Simulation summary

ZrSe2 (Fm-3m) / DFT (PBE) (remark: doubtful) / near-Fermi-level density of states (DOS, window half-width ≈ 0.2 eV): 0.458 states/eV per atom